Crystal, Symmetry, Case, Theory, on-site magnetic moment μ of the outermost Fe atoms [μB]
FeCoAl2, I4/mmm, "(101) surface, ending in half a plane of Fe over Al", r2SCAN meta-GGA, 2.95